DFT results

compound	space group	case	functional	remark	result
AgCu5	P2/m	-	PBEsol	without LO-TO splitting	top zone-centre optical mode 261 1/cm
Hf-Fe-Al compound HfFe₂Al	P4/mmm, #123	P4/mmm-ordered, unlike-pair fraction 33%	PBEsol	-	volume 13 Å³ per atom
Ni-Cu-In compound Ni₄CuIn₅	P3m1, #156	-	r²SCAN	-	average DOS within approximately ±0.2 eV of the Fermi level 0.557 states/eV per atom
AlSiO₃	P3̄1m, #162	(0001) in-plane biaxial strain of +0.5%	r2SCAN0	-	computed direct band gap 8.330 eV